HSE06 predicts that AlBN2 in R3m (+1.5% [1-100]/[0001] shear strain) has a theoretical lowest direct band-gap energy E_dir of 5.188 eV.
SevenNet-0 (machine-learned potential) predicts that Sc3O in R-3c has an E_form of -1.5 eV/atom.
Tersoff (force field) gives GeSi7 in P-4m2 (+1.5% biaxial strain in the (001) plane) an average volume per atom of 21 Å^3/atom.
PBEsol predicts that AlPt2In in Cmcm has an E_form of -0.7 eV/atom.
PBEsol gives InAl3N2P2 in Cm a wavenumber of the lowest-lying optical phonon at the Brillouin zone centre (negative if imaginary) of 49.32 cm⁻¹.
MACE-MPA-0 (machine-learned potential) predicts that Nb2Pd in I4/mcm has a wavenumber of the lowest-lying optical phonon at the Brillouin zone centre (negative if imaginary) of 77.92 cm⁻¹.
PBEsol predicts that FrKCl2 in R-3m has an average volume per atom of 37 Å^3/atom.
r2SCAN predicts that YNi4Al in Cmmm (remark: without LO-TO splitting) has a highest Γ-point phonon frequency of 394 cm⁻¹.